Computed values

| Formula | Symmetry | System | Theory | Remark | Result |
|---|---|---|---|---|---|
| Zr<sub>3</sub>Co<sub>2</sub>PdAl<sub>3</sub> | P-62m, No. 189 | - | MACE-MPA-0 (machine-learned potential) | - | VRH shear modulus G 47.94 GPa; E<sub>Hill</sub> 128.9 GPa; elastic constant C<sub>11</sub> 209.6 GPa; elastic constant C<sub>12</sub> 93.13 GPa; elastic constant C<sub>13</sub> 125.3 GPa; elastic constant C<sub>33</sub> 144.4 GPa |
| Ga<sub>2</sub>SeS | P2/m, No. 10 | 2D sheet, 1 ML | rVV10 | - | effective mass of electrons 0.18 m₀ |
| GaAlSb<sub>2</sub> | Pmm2, No. 25 | neutral Al antisite on the Sb site (site 1 of 6), 24-atom simulation cell, with respect to the elemental phases | rVV10 | doubtful: it includes the strain energy of another functional's geometry | energy of formation 1.4 eV |
| Ti<sub>3</sub>WSi<sub>8</sub> | C222, No. 21 | neutral vacant Ti site (site 1 of 2), 24-atom simulation cell, with respect to the elemental phases | PBEsol | - | energy of formation 3.6 eV |
| Y4CTe2 | C2/m | (001) surface, 14.6 Å film | PBEsol | - | work function φ 2.9 eV |
| PtS | P42/m | Co substituting for Pt (site 3 of 3), 6.25% Co | PBEsol | - | total magnetic moment per cell 1 Bohr magnetons; highest spin moment of any atom 0.899 Bohr magnetons |
| V2Pd5 | C2/c | (001) surface, 3.5 Å film | HSE06 | doubtful: it includes the strain energy of another functional's geometry | surface energy σ 1.5 J m⁻² |
| MgZn2WN4 | I-42m | (100) surface, 9.4 Å film | PET-OMat-S (machine-learned potential) | - | surface energy σ 2.0 J m⁻² |
| LiCoPO<sub>4</sub> | C2/c, No. 15 | neutral Li antisite on the P site, 42-atom host supercell | r²SCAN | - | total magnetic moment per cell 22 Bohr magnetons; highest spin moment of any atom 2.856 Bohr magnetons |
| MnPdP | P4/nmm, No. 129 | (100) facet, 7.3 Å thick film | HSE06 | doubtful | DOS within ~0.2 eV of E<sub>F</sub> 0.290 states/eV per atom |
| SrAgGe<sub>3</sub> | I4mm, No. 107 | neutral vacant Ag site, 25-atom host supercell | r²SCAN | - | DOS within ~0.4 eV of E<sub>F</sub> 0.302 states/eV per atom |
| Sr<sub>2</sub>Au<sub>3</sub>Al<sub>6</sub> | P-62m, No. 189 | (10-10) facet, 13.7 Å thick film | PBEsol | - | work function φ 3.3 eV |
| orthorhombic ZnSiN<sub>2</sub> | - | Mo atom occupying a Si lattice site, 1 out of 8 | r2SCAN+rVV10 | - | total magnetic moment per cell 2 Bohr magnetons; highest spin moment of any atom 0.928 Bohr magnetons |
| PdF4 | Cmce | sheet, 3 layers | r2SCAN+D3(BJ)-ATM | - | work function φ 9.6 eV |
| Cu3Au-type Mn<sub>3</sub>Sb | - | (111) facet, 6.5 Å thick film | r²SCAN | - | ⟨d<sub>NN</sub>⟩ 2.672 Å; vertical distance between the film's topmost and bottommost nuclei 5.203 Å; min. internuclear distance 2.651 Å |
| Ta<sub>5</sub>NbRh<sub>2</sub> | P-4m2, No. 115 | neutral vacant Ta site (site 2 of 2), 32-atom host supercell | r²SCAN | - | average outward relaxation of the first-neighbor shell around the defect -0.026 Å; largest displacement of a host atom 0.207 Å |